bare Cu(111), reaction [C6H6N]* + SiH(NMe2)3 → NMe2* + [C6H6N]SiH(NMe2)2 (SiH(NMe2)3 = tris(dimethylamino)silane) at a full inhibitor layer of aniline (bound by aniline → C6H6N* + ½ H2; 5.4 per nm²), less one molecule per cell,, 1.48 nm² cell; r²SCAN+rVV10 (remark: not checked against measurements; a lower path may exist; a surface atom is drawn up, over an unknown barrier; an inhibitor lifts off the surface, over an unknown barrier; from a constrained structure, not a true saddle); transition-state energy (relative to the separated reactants) 3.90 eV; activation barrier (from the adsorbed state) 4.46 eV
amorphous SiO2 with 4.1 OH/nm², triisobutylaluminium adsorbed on a full inhibitor layer of (dimethylamino)trimethylsilane (bound by SiMe3(NMe2) + H* → SiC3H9* + C2H7N; 2.8 per nm²), 1.45 nm² cell, gas at 10 Pa; transition-state theory on r²SCAN+rVV10 (remark: not checked against measurements; one patch of a glass that a learned potential made; the slab has a lower form; with estimated vibrations); log10 of the equilibrium fractional coverage by the intact molecule, ignoring reactions (250 °C) -9.5
(-111) facet of monoclinic HfO2 bearing 2.3 terminal and 6.9 bridging chlorine atoms per square nanometer, reaction Cl* + MoF6 → F* + MoF5Cl, 1.31 nm² cell, gas at 10 Pa; transition-state theory on optB88-vdW//r²SCAN+rVV10 (remark: r2SCAN+rVV10 missed its lab check on sticking probabilities; includes the strain of a crowded layer; the saddle covers only part of the step); log10 of the net rate per site in s⁻¹, ignoring competing reactions (150 °C) -8.4; log10 of the net rate per site in s⁻¹, ignoring competing reactions (250 °C) -7.0; log10 of the net rate per site in s⁻¹, ignoring competing reactions (350 °C) -6.0; log10 of the net rate per site in s⁻¹, ignoring competing reactions (450 °C) -5.3
β-Si3N4(0001) with 6.0 Si-H and 6.0 NH per nm², reaction N-H* + RuCp2 → N-Ru(C5H5)* + CpH (RuCp2 = bis(cyclopentadienyl)ruthenium), 1.50 nm² cell, gas at 10 Pa; transition-state theory on rev-vdW-DF2//r²SCAN+rVV10 (remark: this method missed its lab check on sticking probabilities; with estimated vibrations); log10 of the rate constant of the reaction from the adsorbed state in s⁻¹ (250 °C) -15.1